Calculated properties

MACE-MPA-0 (machine-learned potential) gives W$_{4}$GaGeC$_{2}$ (space group No. 187) (remark: without LO-TO splitting) a highest phonon wavenumber at q = 0 (without LO–TO splitting) of 354 cm^-1. PBEsol gives intermetallic YPdAl$_{5}$ (space group No. 123) (remark: without LO-TO splitting) a highest phonon wavenumber at q = 0 (without LO–TO splitting) of 335 cm^-1. PET-MAD-S 1.6 (machine-learned potential) gives Pt3AuSn8 (space group R-3) (remark: without LO-TO splitting) a highest phonon wavenumber at q = 0 (without LO–TO splitting) of 166 cm^-1. PBEsol predicts that the gallium aluminum arsenide Ga$_{2}$AlAs$_{3}$ (space group No. 119) (-2.4% (001) biaxial strain) (remark: without LO-TO splitting) has a highest phonon wavenumber at q = 0 (without LO–TO splitting) of 389 cm^-1. PBEsol predicts that Rb$_{2}$CaBr$_{2}$I$_{2}$ (space group No. 139) (remark: without LO-TO splitting) has a highest phonon wavenumber at q = 0 (without LO–TO splitting) of 229 cm^-1. SevenNet-0 (machine-learned potential) predicts that Cs2RuCl2Br4 (space group I4/mmm) (remark: doubtful: it relaxed to a cell whose proportions differ from the given one's by over 8%; without LO-TO splitting) has a highest phonon wavenumber at q = 0 (without LO–TO splitting) of 261 cm^-1. SevenNet-l3i5 (machine-learned potential) gives intermetallic Ru$_{6}$CoRh (space group No. 200) (remark: without LO-TO splitting) a highest phonon wavenumber at q = 0 (without LO–TO splitting) of 223 cm^-1. PET-OMAD-S (machine-learned potential) gives SnGeSi2O8 (space group P3) (remark: without LO-TO splitting) a highest phonon wavenumber at q = 0 (without LO–TO splitting) of 1164 cm^-1. LDA predicts that MgCuO2 (space group I4mm) (remark: without LO-TO splitting) has a highest phonon wavenumber at q = 0 (without LO–TO splitting) of 694 cm^-1. rVV10 gives La$_{2}$Sb$_{2}$Te$_{3}$ (space group No. 166) (remark: without LO-TO splitting) a highest phonon wavenumber at q = 0 (without LO–TO splitting) of 132 cm^-1. WC gives an atomically thin sheet of K$_{2}$O (dipotassium monoxide) (remark: without LO-TO splitting) a highest phonon wavenumber at q = 0 (without LO–TO splitting) of 293 cm^-1. PET-OMAD-S (machine-learned potential) gives PbCdSn2S4 (space group P2/m) (remark: without LO-TO splitting) a highest phonon wavenumber at q = 0 (without LO–TO splitting) of 232 cm^-1. PET-OMat-S (machine-learned potential) predicts that AlIr2Cu21 (space group P2/m) (remark: without LO-TO splitting) has a highest phonon wavenumber at q = 0 (without LO–TO splitting) of 373 cm^-1. PBEsol gives intermetallic NiCo$_{6}$In (space group No. 123) (remark: without LO-TO splitting) a highest phonon wavenumber at q = 0 (without LO–TO splitting) of 273 cm^-1. rev-vdW-DF2 gives ReTe$_{2}$ (rhenium ditelluride) (space group No. 187) (remark: without LO-TO splitting) a highest phonon wavenumber at q = 0 (without LO–TO splitting) of 218 cm^-1. LDA gives β-uranium disilicide (+3% (10$\bar{1}$0) biaxial strain) (remark: without LO-TO splitting) a highest phonon wavenumber at q = 0 (without LO–TO splitting) of 487 cm^-1. SevenNet-0 (machine-learned potential) predicts that the lead lanthanum selenide PbLa$_{2}$Se$_{3}$ (space group No. 164) (remark: without LO-TO splitting) has a highest phonon wavenumber at q = 0 (without LO–TO splitting) of 152 cm^-1. rVV10 gives C$_{4}$H$_{6}$I$_{2}$N$_{2}$Zn (space group No. 63) (at p = 8 GPa) (remark: without LO-TO splitting) a highest phonon wavenumber at q = 0 (without LO–TO splitting) of 3190 cm^-1. SevenNet-l3i5 (machine-learned potential) gives InCdTiCl6 (space group P312) (remark: without LO-TO splitting) a highest phonon wavenumber at q = 0 (without LO–TO splitting) of 248 cm^-1. SevenNet-0+D3(BJ) (machine-learned potential) predicts that C$_{12}$H$_{32}$N$_{2}$S$_{9}$ (space group No. 5) (remark: without LO-TO splitting) has a highest phonon wavenumber at q = 0 (without LO–TO splitting) of 3198 cm^-1. r2SCAN predicts that the barium chromium selenide BaCrSe$_{3}$ (space group No. 221) (remark: not the ground state; without LO-TO splitting) has a highest phonon wavenumber at q = 0 (without LO–TO splitting) of 177 cm^-1. PET-OMAD-S (machine-learned potential) gives intermetallic PtCuSn$_{6}$ (space group No. 148) (remark: without LO-TO splitting) a highest phonon wavenumber at q = 0 (without LO–TO splitting) of 201 cm^-1. SevenNet-l3i5 (machine-learned potential) gives Pb5SnS3Te3 (space group P3m1) (remark: without LO-TO splitting) a highest phonon wavenumber at q = 0 (without LO–TO splitting) of 212 cm^-1. rVV10 gives C$_{2}$F$_{6}$Hg$_{2}$O$_{6}$S$_{2}$ (space group No. 2) (at p = 3 GPa) (remark: without LO-TO splitting) a highest phonon wavenumber at q = 0 (without LO–TO splitting) of 1175 cm^-1. PET-OMat-S (machine-learned potential) predicts that the niobium chromium aluminum carbide Nb$_{3}$CrAl$_{2}$C$_{2}$ (space group No. 156) (remark: without LO-TO splitting) has a highest phonon wavenumber at q = 0 (without LO–TO splitting) of 646 cm^-1. SG4 gives TiSi (space group Cmmm) (+1% uniaxial strain along [001]) (remark: without LO-TO splitting) a highest phonon wavenumber at q = 0 (without LO–TO splitting) of 361 cm^-1. MACE-MPA-0 (machine-learned potential) predicts that the barium gallium oxide Ba$_{3}$GaO (space group No. 221) (remark: without LO-TO splitting) has a highest phonon wavenumber at q = 0 (without LO–TO splitting) of 116 cm^-1. SevenNet-0 (machine-learned potential) gives Cd$_{7}$BeSeTe$_{7}$ (space group No. 160) (remark: without LO-TO splitting) a highest phonon wavenumber at q = 0 (without LO–TO splitting) of 439 cm^-1. PBEsol gives the manganese tin germanide Mn$_{16}$SnGe (space group No. 12) (remark: without LO-TO splitting) a highest phonon wavenumber at q = 0 (without LO–TO splitting) of 340 cm^-1. PBEsol gives intermetallic TaNbW$_{2}$Co$_{8}$ (space group No. 156) (remark: without LO-TO splitting) a highest phonon wavenumber at q = 0 (without LO–TO splitting) of 400 cm^-1. r2SCAN predicts that the magnesium lead zinc selenide MgPbZn$_{2}$Se$_{4}$ (space group No. 121) (remark: without LO-TO splitting) has a highest phonon wavenumber at q = 0 (without LO–TO splitting) of 297 cm^-1. Stillinger-Weber (force field) predicts that Zn$_{2}$HgS$_{2}$Te (space group No. 119) (remark: without LO-TO splitting) has a highest phonon wavenumber at q = 0 (without LO–TO splitting) of 423 cm^-1.